1. Ge solute at the (10-11)[1-210] symmetrical tilt grain boundary in hcp Ru, 1 solute atom per 0.66 nm²: GGA-PBEsol (remark: only its sign in r2SCAN was checked against measurements) solute-induced change in the work of separation per solute atom in the Rice-Wang model, lowest-energy site on either fracture surface (negative = embrittling) -1.34 eV
2. a regular O atom near the interface of amorphous HfO2 on amorphous InGaZnO4, 5.7 Å into the amorphous HfO2 from interface 1, total charge +1, reaction: O-H → H on another O, sought towards the channel's middle: HISS (remark: one path at one site in one model; an end point may not be fully relaxed; not checked against measurements) forward barrier height 0.68 eV